formula, symmetry, case, theory, surface energy σ [J/m2]
RbFeP2O7, "P2_1/c, No. 14", "(010)-oriented surface, top layer a half layer of O, then O, O, O, FePO, P, Rb, O, O, O, O, Rb, P, FePO, O, O, O and 2 O", r²SCAN+U, 0.69
SnVO4, "Cmmm, No. 65", "(100)-oriented surface, top layer O, then SnVO2", r²SCAN+U, 1.28
Mn2O(BO3), "P2_1/c, No. 14", "(10-1)-oriented surface, top layer O (out of Mn2O3B), then Mn2O2B (out of Mn2O3B) and O", r²SCAN+U, 0.82
Li2RhAl, "F-43m, No. 216", "(100)-oriented surface, top layer a half layer of LiAl, then LiRh", DFT-r2SCAN, 1.42
δ-AuSn, -, "(0001)-oriented surface, top layer a half layer of Sn, then Au", DFT-r2SCAN, 0.84
CaCrO4, "I4_1/amd, No. 141", "(101)-oriented surface, top layer Ca, then 2 O", DFT-r2SCAN, 0.63
Ag3SbSe2S2, "C2, No. 5", "(001)-oriented surface, top layer a half layer of Ag, then Se", r²SCAN+rVV10, 0.39
NaCl-type ScSb, -, "(110)-oriented surface, top layer a half layer of ScSb, then ScSb", r²SCAN+rVV10, 1.09
AgAl3As2Te2, "P-4m2, No. 115", "(001)-oriented surface, top layer a half layer of Ag, then Te", r²SCAN+rVV10, 0.49
Ca2ScRuO6, "P2_1/c, No. 14", "(10-1)-oriented surface, top layer O, then O and O", DFT-r2SCAN, 1.47
LiLa2SbO6, "P2_1/c, No. 14", "(010)-oriented surface, top layer O, then O", DFT-r2SCAN, 1.19
LaSb3O9, "Cmcm, No. 63", "(001)-oriented surface, top layer a half layer of LaO, then O", DFT-r2SCAN, 1.31